amorphous InGaZnO4 (cooled at 3 K/ps), Ga atom (bonded to 4 O; 2.96 Å from the defect) at an O vacancy (charge +2; the missing O was bonded to 2 In and 2 Ga; nearest metals Ga at 2.0 Å, Ga at 2.3 Å, In at 2.5 Å, In at 2.5 Å and Ga at 3.0 Å) by LAK on r2SCAN geometries (remark: such values missed their lab check; a learned potential made the glass) → quadrupole coupling C_Q of ⁷¹Ga 15.7 MHz
amorphous In-Ga-Zn oxide (In:Ga:Zn = 1:3:2), Ga atom (neighbours O at 1.81, 1.82, 1.87 and 1.91 Å; nearest metal Zn at 3.08 Å; 2.39 Å from the defect) at interstitial H (charge +1; as a hydroxyl; nearest metals Ga at 2.4 Å, Zn at 2.5 Å, Ga at 2.9 Å, In at 3.0 Å and In at 3.0 Å) by DFT (r2SCAN) (remark: such values missed their lab check; a learned potential made the glass) → quadrupole coupling C_Q of ⁷¹Ga 15.9 MHz, field-gradient asymmetry η 0.83